We ran r2SCAN+rVV10//rev-vdW-DF2 on the reaction Ru(EtCp)* + H* → Ru* + EtCpH* on Ru(0001) (EtCpH: 1-ethylcyclopentadiene) (remark: this method puts whole depositions too far uphill) and found that its ΔEr (each adsorbed species calculated separately) is 0.76 eV.
We ran rev-vdW-DF2//r2SCAN+rVV10 on the reaction HfCl4 → HfCl3* + Cl* at a full inhibitor layer of (dimethylamino)trimethylsilane (bound by SiMe3(NMe2) → SiC5H14N* + ½ H2; 2.0 per nm²) on clean Mo(110) surface (1.54 nm² surface unit cell) (remark: not checked against measurements; other bonds change too; the inhibitors move aside, over an unknown barrier) and found that its ΔE_rxn (separated reactants → adsorbed products) is -1.56 eV.
When the reaction SiMe(NMe2)3 → SiC7H21N3(H)* (in which the surface's O-H bond parts, with what it took from the surface in brackets; SiMe(NMe2)3 = tris(dimethylamino)(methyl)silane) on amorphous SiO2 with 4.1×10¹⁴ OH/cm² (1.45 nm² surface unit cell) is calculated with r2SCAN+rVV10 (remark: not checked against measurements; one patch of a glass that a learned potential made; the reference surface relaxed to a lower form; the slab has a lower form), the ΔE_rxn (separated reactants → adsorbed products) is -1.45 eV.
When the reaction MeCpH* → (MeCp)* + H* on Rh(111) (MeCpH: 1-methylcyclopentadiene) is calculated with rev-vdW-DF2 (remark: not checked against measurements), the ΔEr (each adsorbed species calculated separately) is -0.57 eV.
When the reaction [C2H2N3]* + HfCl4 → Cl* + [C2H2N3]HfCl3* at a full inhibitor layer of 1,2,4-triazole (bound by triazole → C2H2N3* + ½ H2; 5.4 per nm²) on clean Cu(111) surface (1.48 nm² surface unit cell) is calculated with r2SCAN+rVV10 (remark: not checked against measurements), the ΔE_rxn (separated reactants → adsorbed products) is -1.10 eV.
When CCH2CHC* → CCHCHC* + H* on Ir(111) is calculated with rev-vdW-DF2 (remark: not checked against measurements), the ΔEr (each adsorbed species calculated separately) is -0.14 eV.
We ran r2SCAN+rVV10//rev-vdW-DF2 on SiH2F2(ads) → SiH2F(ads) + F(ads) on Si-terminated CoSi2(111) (remark: not checked against measurements) and found that its ΔEr (each adsorbed species calculated separately) is -0.56 eV.